Formula  Space group  Case  Theory  Result
ordered Si3.5Ge0.5C3  Cm, monoclinic  -  PET-OMAD-S (machine-learned potential)  formation energy per atom 0.42 eV per atom
Nb3AsP2  C2, monoclinic  biaxially strained by +2.4% in the (100) plane, cell otherwise fixed  PET-OMAD-S (machine-learned potential)  energy difference ΔE with respect to the unstrained lattice 21.41 meV/atom; avg. in-plane stress (+ = tension) 8.380 GPa